First-principles data

amorphous In-Ga-Zn oxide (In:Ga:Zn = 2:3:1), O atom (bonded to 1 In and 2 Ga; 3.55 Å from the defect) at interstitial H (charge -1; as a hydroxyl; nearest metals Zn at 2.4 Å, Zn at 2.5 Å, In at 2.6 Å, Ga at 2.9 Å and Ga at 3.3 Å) by HSE06 on r2SCAN geometries (remark: such values missed their lab check; a learned potential made the glass; metals trap two of the electrons, and in HSE06 such forms are almost never as stable as charge +1; includes a lasting rearrangement of the glass) → ¹⁷O quadrupolar coupling constant C_Q 4.64 MHz
cubic yttria, vacancy–Ge complex (v(O)–Ge(Y)), charge 0, spin 1/2, on the Y site with 6 O at a mean 2.28 Å, about C1 symmetry, nucleus: Y with 5 O at 2.16 to 2.35 Å, 3.68 Å from the atom with the most spin by HSE06 (remark: this charge is never the stable one; the isotropic part lacks core polarization) → yttrium-89 principal hyperfine coupling closest to zero -9.60 MHz, intermediate-magnitude principal value of the ⁸⁹Y hyperfine tensor -9.75 MHz, largest-magnitude principal value of the ⁸⁹Y hyperfine tensor -15.7 MHz
Ti-substituted Pca2₁ HfO2, 12.5% of cation sites, film constrained in plane to the (111) net of the polar phase, biaxially strained by +2%, own lowest-energy orientation, alloy modeled by one Hf28Ti4O64 SQS by HSE06 on r2SCAN+rVV10 geometries (remark: not checked against measurements) → energy relative to the polar orthorhombic Pca2_1 film 0.0 meV per formula unit
amorphous 10:1:1 indium-gallium-zinc oxide, H atom (neighbours In at 1.90 Å (which has 5 O), In at 2.00 Å (3 O); nearest O at 2.58 and 2.67 Å) at an O vacancy with one H 2.1 Å away (charge -1; as H on metal; the missing O was bonded to 3 In and 1 Zn; the metals nearest to the vacant site are In at 1.6 Å, In at 1.8 Å, Zn at 2.4 Å, In at 2.8 Å and In at 3.5 Å) by LAK on r2SCAN geometries (remark: such values missed their lab check, which had only other elements; a learned potential made the glass; it may ionize in a larger cell; metals trap two of the electrons, and in HSE06 such forms are almost never as stable as charge +1) → ²H C_Q 0.058 MHz, asymmetry parameter η of the electric field gradient tensor 0.16
bare Ir(111), Cl atom (in Cl3Ti; bonded to Ti) of the adsorbed product of the step TiCl4 → TiCl3* + Cl*, coverage 0.98 per nm² by r2SCAN on r2SCAN+rVV10 geometries (remark: the product may have lower forms) → atoms-in-molecules (AIM) charge on Cl in the ground state -0.56 e, final-state partial charge on Cl from Bader analysis, including the charge of the core hole 0.04 e, increase in the adsorbate's Bader electron population with the core hole (an overestimate of the charge transfer) 0.68
cubic AlSc (space group Pm-3m), Y diffusion via vacancies, substituting for Sc, as a complex with a vacant Sc site by RPBE on r2SCAN geometries (remark: the same calculation in r2SCAN missed its lab check; the whole cell distorts, so it may depend on the cell's size; an upper bound) → activation energy of diffusion at a fixed vacancy concentration 1.33 eV
a single Sn adatom on diamond(111), with one H on each top C atom by rev-vdW-DF2 (remark: the same calculation in r2SCAN+rVV10 missed its lab check on metal adatoms) → atomic adsorption energy with respect to the isolated atom (negative means binding) -0.442 eV
V2N (space group P-31m), Bi on V's site by RPBE on r2SCAN geometries (remark: not checked against measurements) → dissolution energy of Bi with elemental bulk Bi and V as reference states 6.36 eV
reaction Co(tmeda)Cl2* → Co(tmeda)Cl* + Cl* on Si-terminated CoSi2(111) precovered with 8.1 H per nm², 1.49 nm² cell, tmeda: tetramethylethylenediamine by RPBE//rev-vdW-DF2 (remark: the layer has a lower arrangement that the search missed; the barrier may be far too high, as the path may not begin at the reactant's lowest pose; the barrier may be far too high, as the top wasn't joined to the reactant; no saddle, as the path falls straight to the products) → apparent barrier along the proposed path, referenced to the gas-phase reactant 0.00 eV
amorphous In-Ga-Zn oxide (In:Ga:Zn = 1:4:1), Ga atom (neighbours O at 1.85, 1.86, 1.89 and 1.93 Å; nearest metal Ga at 2.87 Å; 2.38 Å from the defect) at interstitial H (charge +1; as a hydroxyl; nearest metals Ga at 2.4 Å, Ga at 2.6 Å, In at 2.6 Å, Zn at 2.8 Å and In at 3.3 Å) by r2SCAN (remark: such values missed their lab check; a learned potential made the glass; includes a lasting rearrangement of the glass; the sign means little, as η is near 1) → ⁷¹Ga quadrupolar coupling constant C_Q 17.7 MHz, asymmetry parameter η of the electric field gradient tensor 0.86
CHCNH2 on the Al/Cu-terminated η2-CuAl(001) surface, with a the longest and b the shortest cell axis by rev-vdW-DF2 → shortest C–Al bond length between adsorbate and surface 2.08 Å, r(C–H) within the adsorbate 1.11 Å, internal C-C bond length of the adsorbate 1.42 Å, r(C–N) within the adsorbate 1.34 Å, r(N–H) within the adsorbate 1.02 Å
the reaction CHCO* → CH* + CO* on Al/Ru-terminated RuAl(110) by optB88-vdW//rev-vdW-DF2 (remark: the same calculation in rev-vdW-DF2 missed its lab check) → barrier height from the adsorbed reactant to the transition state 0.41 eV
H* on EtCp-precovered Rh(211) (1.7 EtCp/nm²), slab area 1.78 × 10⁻¹⁴ cm² per cell by rev-vdW-DF2 → shortest H–Rh bond length between adsorbate and surface 1.75 Å
adsorbate-free Co(0001) surface, ordered monolayer of the thiol C12H10S (R-SH → RS* + ½ H2, R = biphenyl-4-yl), 4.76 molecules per square nanometre, with 2 in the computational cell by optB88-vdW on rev-vdW-DF2 geometries (remark: not checked against measurements; uncertain by about 0.2 μB) → m_spin(coated FM slab) − m_spin(uncoated FM slab) -0.5 μB per molecule
wurtzite GaN (space group P63mc), Mn on Ga's site next to O on N's site, charge +1, spin 2, about Cs symmetry, nucleus: Ga with 4 N at 1.93 to 1.95 Å, 3.23 Å from the atom with the most spin, mean of 2 alike by DD-PBE0 on HSE06 geometries → e²qQ/h for ⁶⁹Ga -3.81 MHz, site spin magnetisation (Voronoi-cell integration) 0.013 electrons
(101) face of alpha-cristobalite SiO2 carrying 4.9 hydroxyls per square nanometre as single silanols, O atom (in C6H18N3O3Zr; bonded to H and O; donating an H bond to O) of the adsorbed product of the step O-Zr(NMe2)3* + O3 → O-Zr(NMe2)2(NMeCH2-OOOH)* (earlier: Zr(NMe2)4 binds at O-H and loses NMe2 as HNMe2), θ = 0.61 nm⁻² by r2SCAN ΔSCF on r2SCAN+rVV10 geometries (remark: not checked against measurements; the product may have lower forms; less sure, as electrons probably drifted into a level that the hole pulls down) → O 1s binding energy shift relative to O bonded to O in gas-phase O3 -2.50 eV, final-state term of the O 1s CLS (ref. O bound to O in gas-phase O3) -1.48 eV
amorphous 2:1:2 indium-gallium-zinc oxide, O atom (bonded to 1 Ga and 3 Zn; 3.43 Å from the defect) at an O vacancy (charge +2; the missing O was bonded to 1 In, 1 Ga and 2 Zn; nearest metals Ga at 2.1 Å, Zn at 2.4 Å, In at 2.6 Å, Zn at 2.8 Å and In at 3.1 Å) by HSE06 on r2SCAN geometries (remark: such values missed their lab check; a learned potential made the glass; includes a lasting rearrangement of the glass) → ¹⁷O quadrupolar coupling constant C_Q 1.72 MHz
4H-silicon carbide, vacancy–N complex (v(C)–N(C)), C(h) and C(k) sites, total magnetization 1 μ_B (q = +2) and 0 μ_B (q = +1) by HSE06 (remark: the pair isn't bound at some charges; such barriers missed their lab check, and real ones can be far lower) → classical barrier for hole capture at charge state +1 (configuration-coordinate diagram) 0.15 eV, Marcus barrier for hole capture in charge state +1 0.09 eV
monoclinic zirconium dioxide (space group P2_1/c), Ru atom occupying a Zr lattice site (Ru(Zr)), charge 0, spin 1, about C1 symmetry, nucleus: O with 1 Ru at 2.06 Å and 3 Zr at 2.18 to 2.31 Å, 2.06 Å from the atom with the most spin by HSE06 → p-projected spin magnetization within the atom's PAW sphere 0.046 electrons
interstitial fluorine in amorphous indium gallium zinc oxide (In:Ga:Zn = 4:1:1), q = -1, In–F–In bridging fluoride, bond lengths 2.20 and 2.26 Å by r2SCAN (remark: a learned potential made the glass) → maximum harmonic wavenumber ν̃_max of the defect atoms, host held fixed 336 1/cm
amorphous 3:2:1 indium-gallium-zinc oxide, Ga atom (bonded to 4 O; 2.46 Å from the defect) at interstitial H (charge -1; as H on metal; nearest metals In at 1.8 Å, Ga at 2.5 Å, Zn at 2.7 Å, In at 3.0 Å and Ga at 3.1 Å) by LAK on r2SCAN geometries (remark: such values missed their lab check; a learned potential made the glass; usually not the lowest form at this charge) → ⁷¹Ga quadrupolar coupling constant C_Q 10.6 MHz
gas-phase dissociative ionization e⁻ + AsH(NEt2)2 → AsH(NEt2) + NEt2⁺ (rearranged) + 2 e⁻ by B2GP-PLYP-D3(BJ)//ωB97X-D3(BJ) (remark: not checked against measurements) → thermochemical reaction threshold ΔE(0 K) 7.29 eV
bare W(110) slab, F atom (in F4W; bonded to W) of the adsorbed product of the step WF5* → WF4* + F* (earlier: WF6 dissociates at its bond to F), θ = 0.88 nm⁻² by PBEsol ΔSCF on r2SCAN+rVV10 geometries (remark: its lab check passed, but had no case like this; the product may have lower forms) → F 1s binding energy (referenced to the Fermi level, calibrated to one measured line) 684.67 eV
hydroxylated α-Al2O3(0001), with 15.3 bridging OH per nm², band of the antisymmetric deformation of CH3 bonded to N (mixed with the antisymmetric deformation of CH3 bonded to Si; 4 modes per cell) at the reacting site before the step O-H* + O-SiMe2(NMe2)* → (O)2SiMe2* + HNMe2 (earlier: SiMe2(NMe2)2 binds at O-H and loses NMe2 as HNMe2), 1.4 nm² cell by PBEsol (remark: not checked against measurements) → IR band intensity per simulation cell (electric field along the surface normal) 15 km/mol